DFT results

According to HSE06 ΔSCF on r²SCAN geometries, a Ga atom (neighbours O at 1.82, 1.85 and 1.87 Å; H at 1.60 Å; nearest metal Zn at 2.88 Å; 1.6 Å from the defect) at an O vacancy holding two H (charge +2; as one H on metal and a hydroxyl; the missing O was bonded to 1 In and 2 Ga; nearest metals Ga at 1.7 Å, In at 2.2 Å, Ga at 2.5 Å, Zn at 3.0 Å and Ga at 3.5 Å) in low-density non-crystalline InGaZnO4 (mass density 5.53 g/cm³) (remark: not checked against measurements; a learned potential made the glass; without the cell's charged background, about 0.2 eV higher per unit of positive charge) has a Ga 2p binding energy relative to the average for gallium in the defect-free film of 0.09 eV.